First-principles data

According to HSE06, a carbon atom occupying an oxygen lattice site neighboring a magnesium atom occupying a gallium lattice site in monoclinic Ga$_2$O$_3$ (most favourable atomic arrangement for each defect charge) (remark: the pair may not be bound; its two charges lie on unlike sites or axes; not checked against measurements) has a transition level above valence band (0/-1) of 3.33 eV, a pressure coefficient of the transition level's height above the valence band (0/-1) of 17 meV/GPa and a pressure coefficient of the transition level's depth below the conduction band (0/-1) of 29 meV/GPa.